Simulation summary

Calculations on Bi2OSeCl2 (space group Cm) with MACE-MPA-0+D3(BJ) (machine-learned potential) (remark: doubtful: the result may have an error that comes from the set-up or the analysis) yield a maximum zone-centre vibrational frequency of the computational cell of 387.6 1/cm.

With DFT (r2SCAN), we obtain for Cd2Zn4Se4STe (space group P1) a maximum zone-centre vibrational frequency of the computational cell of 301.1 1/cm.

Calculations on SnO2 (space group Pbca) with DFT (r2SCAN) yield a maximum zone-centre vibrational frequency of the computational cell of 739.5 1/cm.

With DFT (r2SCAN), we obtain for Cs3AuBr2 (space group Immm) a maximum zone-centre vibrational frequency of the computational cell of 77.73 1/cm.

With MACE-MPA-0 (machine-learned potential), we obtain for BaBiO2I (space group Cmcm) a maximum zone-centre vibrational frequency of the computational cell of 501.9 1/cm.

Calculations on CdAl4O7 (space group C2/c) with DFT (r2SCAN) yield a maximum zone-centre vibrational frequency of the computational cell of 926.8 1/cm.

Calculations on ordered Al0.25In0.75Sb (space group P-43m) with DFT (PBEsol) yield a maximum zone-centre vibrational frequency of the computational cell of 289.6 1/cm and an InSb–AlSb mixing energy (F-43m endmembers as reference) of 6.052 meV per atom.

With SevenNet-l3i5 (machine-learned potential), we obtain for TiV3NiZn (space group I4/mmm) a maximum zone-centre vibrational frequency of the computational cell of 264.1 1/cm.

Calculations on CdTe (space group Cm) with PET-OMat-S (machine-learned potential) yield a maximum zone-centre vibrational frequency of the computational cell of 141.9 1/cm.

Calculations on ordered In0.25Ga0.75P0.25Sb0.5As0.25 (space group Pmm2) with hybrid DFT (HSE06) yield a maximum zone-centre vibrational frequency of the computational cell of 317.6 1/cm and an InGa3PAs3–InGa3PSb3 mixing energy (Pmm2 endmembers as reference) of 33.16 meV per atom.

With DFT (r2SCAN), we obtain for ordered Mg0.5Hg0.25Zn0.25Se (space group Pmm2) a maximum zone-centre vibrational frequency of the computational cell of 290.3 1/cm.

With DFT (r2SCAN), we obtain for Ga2Ge2O7 (space group Fd-3m) a maximum zone-centre vibrational frequency of the computational cell of 901.5 1/cm.

Calculations on FePt2Mn (space group C2/m) with MACE-MPA-0 (machine-learned potential) yield a maximum zone-centre vibrational frequency of the computational cell of 236.6 1/cm.

Calculations on Li2PbGeSeS3 (space group Cm) with DFT (r2SCAN) yield a maximum zone-centre vibrational frequency of the computational cell of 386.5 1/cm and a Li2PbGeSe4–Li2PbGeS4 mixing energy (I-42m endmembers as reference) of 2.027 meV per atom.

With DFT (r2SCAN), we obtain for Ag2CdSnSeS3 (space group Pm) a maximum zone-centre vibrational frequency of the computational cell of 347.7 1/cm and an Ag2CdSnS4–Ag2CdSnSe4 mixing energy (Pm endmembers as reference) of 10.85 meV per atom.

Calculations on SiSe2 (space group P41212) with hybrid DFT (HSE06) (remark: doubtful) yield a maximum zone-centre vibrational frequency of the computational cell of 461.9 1/cm.

Calculations on Ti8MgCd3 (space group C2/m) with hybrid DFT (HSE06) yield a maximum zone-centre vibrational frequency of the computational cell of 324.0 1/cm and a Ti2Mg–Ti2Cd mixing energy (I4/mmm endmembers as reference) of -11.02 meV per atom.

Calculations on K2AuCl4 (space group P4/mmm) with DFT (r2SCAN) yield a maximum zone-centre vibrational frequency of the computational cell of 274.4 1/cm.

With DFT (PBEsol), we obtain for LaY2CuO6 (space group Pm) a maximum zone-centre vibrational frequency of the computational cell of 657.3 1/cm.

With SevenNet-l3i5 (machine-learned potential), we obtain for LaBr2Cl (space group Cmcm) (remark: doubtful: it relaxed to a cell whose proportions differ from the given one's by over 8%) a maximum zone-centre vibrational frequency of the computational cell of 218.5 1/cm.

With DFT (r2SCAN), we obtain for rhombohedral BaTiO3 a maximum zone-centre vibrational frequency of the computational cell of 774.7 1/cm.

With SevenNet-l3i5 (machine-learned potential), we obtain for Y3GeTeSe (space group C2) a maximum zone-centre vibrational frequency of the computational cell of 201.4 1/cm and an Y3GeTe2–Y3GeSe2 mixing energy (Immm endmembers as reference) of 12.28 meV per atom.

Calculations on CaCuO2 (space group P4/mmm) with vdW-DF2 yield a maximum zone-centre vibrational frequency of the computational cell of 535.1 1/cm.

Calculations on Mg4SSe3 (space group Amm2) with SevenNet-l3i5 (machine-learned potential) yield a maximum zone-centre vibrational frequency of the computational cell of 309.1 1/cm.

With DFT (r2SCAN), we obtain for Sr2ScSbO6 (space group Fm-3m) a maximum zone-centre vibrational frequency of the computational cell of 824.4 1/cm.

Calculations on GeS2 (space group Ibam) with DFT (r2SCAN) (remark: doubtful: it relaxed to a cell whose proportions differ from the given one's by over 8%) yield a maximum zone-centre vibrational frequency of the computational cell of 454.9 1/cm.

With DFT (r2SCAN), we obtain for ordered In0.75Al0.25Sb0.25As0.75 (space group Pm) a maximum zone-centre vibrational frequency of the computational cell of 342.8 1/cm and an In3AlAs4–In3AlSb4 mixing energy (Pmm2 endmembers as reference) of 16.75 meV per atom.

Calculations on TiSe2 (space group P21/c) with SevenNet-0+D3(BJ) (machine-learned potential) (remark: doubtful: it relaxed to a cell whose proportions differ from the given one's by over 8%) yield a maximum zone-centre vibrational frequency of the computational cell of 255.9 1/cm.

Calculations on Fe2Zn2OSe3 (space group C222) (on the lattice of Fe2Zn2OTe3) with PET-OMat-S (machine-learned potential) yield a maximum zone-centre vibrational frequency of the computational cell of 300.9 1/cm.

Calculations on ordered Hf0.5Zr0.5B (space group Amm2) with MACE-MPA-0 (machine-learned potential) yield a maximum zone-centre vibrational frequency of the computational cell of 505.6 1/cm and a HfB–ZrB mixing energy (Cmcm endmembers as reference) of 7.631 meV per atom.

With r2SCAN+D3(BJ), we obtain for AlOCl (space group Pmmn) a maximum zone-centre vibrational frequency of the computational cell of 820.1 1/cm.

Calculations on SrGaAlTe2S2 (space group Pnc2) with r2SCAN+D3(BJ)-ATM yield a maximum zone-centre vibrational frequency of the computational cell of 446.8 1/cm and a SrGaAlTe4–SrGaAlS4 mixing energy (P4/nbm endmembers as reference) of 52.52 meV per atom.